First-principles data

* reaction 56/9 Al3Sc(s) + Sc(Me-amd)Cp2(g) → 14/3 Al4C3(s) + 47/9 ScH2(s) + 2 ScN(s) + 77/18 H2(g), Me-amd: N,N'-dimethylacetamidinate: r²SCAN+rVV10//rev-vdW-DF2 (remark: this method missed its lab check, putting depositions too far uphill) E_elec(products) − E_elec(reactants) -12.40 eV, thermodynamic driving force as ΔG of reaction at 200 °C, each gas at 1 bar -14.85 eV, thermodynamic driving force as ΔG of reaction at 300 °C, each gas at 1 bar -14.89 eV, thermodynamic driving force as ΔG of reaction at 400 °C, each gas at 1 bar -14.95 eV
* wurtzite GaN in P63mc, S on N's site, charge +1, no free-carrier scattering, 1e20 defects/cm³, averaged over directions: HSE06 (partly with r²SCAN force constants) + T-matrix and Boltzmann transport (remark: the same calculation in r2SCAN missed its lab check on dopants that give free carriers; the defect's scattering is probably a little low) phonon thermal conductivity at 300 K with mean free paths limited to 20 nm by boundary scattering 17.5 W/(m·K), phonon thermal conductivity at 300 K with mean free paths limited to 100 nm by boundary scattering 41.3 W/(m·K), phonon thermal conductivity at 300 K with mean free paths limited to 1000 nm by boundary scattering 88.0 W/(m·K)
* gaseous IrF2Cl⁻, doublet, anion of: chlorodifluoroiridium: ωB97X-D3(BJ) (remark: a ground state's spin is unsure) E_ZPE 0.122 eV
* clean copper (100) surface, ordered monolayer of the sulfonic acid C18H38O3S (R-SO3H → RSO3* + ½ H2, R = octadecyl), surface density 3.94 molecules per nm², 1 in each cell: r²SCAN+rVV10 on rev-vdW-DF2 geometries (remark: this kind of calculation missed its lab check; such changes were mostly too negative) overlayer-induced change in work function ΔW 0.20 eV
* α-cristobalite SiO2(101) with 4.9 single silanols per nm², recoil ejection of H from the surface, momentum imparted along the outward normal to the topmost atom, H, held to the surface by 1 H-O bond, 1.63 nm² surface cell at 0 K: r²SCAN (remark: on a coarse k-mesh that may miss the band edges) calculated pre-kick E_gap of the slab 6.77 eV
* gas-phase dissociative electron attachment e⁻ + W(iPr)Cl5 → W(iPr)Cl4⁻ + Cl: ωB97M-V//ωB97X-D3(BJ) (remark: not checked against measurements; far from the other functionals) thermochemical reaction threshold ΔE(0 K) -1.29 eV
* the reaction WOCl3* → WOCl2* + Cl* on Si-terminated tetragonal WSi2(112): r²SCAN+rVV10//rev-vdW-DF2 (remark: this method puts whole depositions too far uphill; the surface itself rearranges) ΔE_rxn (species adsorbed separately) -1.02 eV
* amorphous In-Ga-Zn oxide (In:Ga:Zn = 2:1:1), O atom (bonded to 3 In and 1 Zn; 3.83 Å from the defect) at interstitial H (charge +1; as a hydroxyl; nearest metals Ga at 2.5 Å, Zn at 2.6 Å, In at 2.7 Å, Zn at 2.8 Å and In at 3.0 Å): LAK on r²SCAN geometries (remark: such values missed their lab check; a learned potential made the glass; includes a lasting rearrangement of the glass; the sign means little, as η is near 1) ¹⁷O C_Q -1.65 MHz